DFT results

an isolated pair of neutral Os atoms, lowest electronic state found, spin-unrestricted
functional: scalar-relativistic ωB97M-V
remark: unlike r2SCAN's
N↑ − N↓ at 0.6 Å separation: 0.00
N↑ − N↓ at 0.7 Å separation: 4
N↑ − N↓ at 0.8 Å separation: 4
N↑ − N↓ at 0.9 Å separation: 4
N↑ − N↓ at 2 Å separation: 2

two-atom system of uncharged Mn and Ag in free space, lowest unrestricted SCF solution located
functional: scalar-relativistic r²SCAN
N↑ − N↓ at 2 Å separation: 6
N↑ − N↓ at 2.2 Å separation: 6
N↑ − N↓ at 2.4 Å separation: 6

an isolated pair of neutral Li and Co atoms, lowest electronic state found, spin-unrestricted
functional: scalar-relativistic r²SCAN
N↑ − N↓ at 0.07 Å separation: 0.00
N↑ − N↓ at 0.1 Å separation: 0.00
N↑ − N↓ at 0.125 Å separation: 0.00
N↑ − N↓ at 0.15 Å separation: 0.00
N↑ − N↓ at 0.2 Å separation: 0.00
N↑ − N↓ at 0.25 Å separation: 0.00

two-atom system of uncharged Ne and Ca in free space, lowest unrestricted SCF solution located
functional: scalar-relativistic Hartree-Fock
remark: unlike r2SCAN's
N↑ − N↓ at 0.35 Å separation: 2
N↑ − N↓ at 0.9 Å separation: 2